Calculated properties

Calculations on Fe₃Co₄ in I4/mmm with DFT-r2SCAN yield an average surface energy γ_avg of the Wulff particle of 2.645 J m-2, a largest {hkl} Wulff area fraction of 36 %, a flatness of the Wulff polyhedron of 1, an equilibrium morphology sphericity of 0.96 and an energy of formation for a particle 5 nanometres in size of 0.157 eV per atom.
Calculations on a (101̄0)-oriented surface of Zr₅Al₃C in P6₃/mcm with DFT-r2SCAN yield a vacuum work function of 4.6 eV.
With DFT-r2SCAN, we obtain for SrAcRh in Pnma a mean atomic volume of 32 Å^3/atom.
Calculations on the (010) surface of CuCdAlTe3 in C2221 with r²SCAN+rVV10 yield a γ_surf of 0.5 J m-2.
With r²SCAN+rVV10, we obtain for Ga15OsSe40 in P1 a shear modulus of 14 GPa and an E-modulus of 33 GPa.
Calculations on LaSeS in P2₁/c with DFT-r2SCAN yield a r2SCAN electronic dielectric constant of 10.99.
Calculations on VNi₁₅Al₄ in P4/mmm with DFT-r2SCAN (remark: the magnetic order is undecided) yield a highest magnetic moment on any atom of 0.38 μB, a J_s of 0.14 T, an absolute DOS spin polarization at E_F of 64 % and a magnetic energy difference ΔE = E_other − E_FM (lowest-energy other order) of 0.0 meV per magnetic atom.
With DFT-r2SCAN, we obtain for Pt11AlGe24 in P2/m a total magnetic moment per atom of 0.0 μ_B/atom.
With DFT-r2SCAN, we obtain for a (111)-oriented surface of LaFe₂AsN in Cmcm a γ_surf of 1.2 J m-2.
With DFT-PBEsol, we obtain for HgCd3Se4 in P-4m2 a bulk elastic modulus of 52 GPa.
With r²SCAN+rVV10, we obtain for a (101̄1)-oriented surface of CsNdS₂ in P6₃/mmc a γ_surf of 0.7 J m-2.
With DFT-r2SCAN, we obtain for a (110)-oriented surface of Nb₄Fe₂N in Fd3̄m a γ_surf of 2.7 J m-2.
With DFT-r2SCAN, we obtain for Cu₃FeS₄ in P3m1 a highest magnetic moment on any atom of 3.23 μB, a J_s of 0.00 T, an absolute DOS spin polarization at E_F of 0.00 % and a magnetic energy difference ΔE = E_other − E_FM (lowest-energy other order) of -135 meV per magnetic atom.
Calculations on the (010) surface of Bi2TiO5 in Cmc21 with DFT-r2SCAN yield a γ_surf of 0.7 J m-2.
Calculations on a (111)-oriented surface of Al₃Si in Pm3̄m with DFT-r2SCAN yield a vacuum work function of 4.1 eV.
With DFT-r2SCAN, we obtain for nickel digermanide (NiGe₂) in Cmce a ρ of 7.63 g cm⁻³, a decomposition energy (negative if stable) of 86 meV/atom, an E_coh per atom of 4.21 eV per atom and an electronic density of states at the Fermi level N(E_F) of 0.37 per eV per atom.
Calculations on Mg16ZrTi7O32 in C2 with r²SCANh yield a calculated band gap with SOC of 4.96 eV, a ρ of 3.66 g cm⁻³ and a decomposition energy (negative if stable) of 15 meV/atom.
Calculations on CaSbO3 in R3 with the study of doping limits (r²SCAN, against HSE06's band edges) yield a CBM energy minus n-type Fermi-level pinning energy of 3.30 eV.
With r²SCAN+rVV10, we obtain for Cu₂GaAlS₄ in I4̄ a shear modulus of 38 GPa and an E-modulus of 101 GPa.
With r²SCAN+rVV10, we obtain for YSb₃Se₆ in P2₁/m a bulk elastic modulus of 32 GPa.
With RPBE, we obtain for the (103) surface of CuHgTe2 in I-42d (remark: relaxed again to a volume 10% larger than its try's) an E_ads(H) from RPBE of 0.10 eV.
Calculations on Mg₃MoN₄ in Pmn2₁ with DFT-HSE06 yield a mean atomic volume of 13 Å^3/atom.
With DFT-HSE06, we obtain for Rb2ZrO3 in Pnma a calculated band gap of 5.2 eV.
Calculations on Si₃As₄ in I4̄2m with DD-r²SCANH with spin-orbit coupling yield a calculated band gap of 0.6 eV.